When SiH4 adsorbed on bare zinc-blende ZnS(110) (intact molecule, surface coverage 0.82 nm^-2) is calculated with r²SCAN+rVV10, the min. d(H–Zn), adsorbate H to surface Zn is 2.01 Å and the largest adsorption-induced change in Si-H bond length is 0.025 Å. We ran r²SCAN+rVV10 on SiH₄ on hydroxylated wurtzite ZnO(0001) (5.6 bridging OH/nm²) (intact molecule, surface coverage 0.92 nm^-2) (remark: the slab has an unscreened polarization field; at best metastable, as a reacted form is lower in r2SCAN+rVV10; a bond of the surface opens) and found that its min. d(H–Zn), adsorbate H to surface Zn is 1.70 Å, its min. d(Si–O), adsorbate Si to surface O is 1.69 Å and its largest adsorption-induced change in Si-H bond length is 0.242 Å.